DFT results

H3 P1 Y2 in P-3m1
functional: r2SCANh
computed minimum direct energy gap: 2.08 eV
density ρ: 4.43 g cm⁻³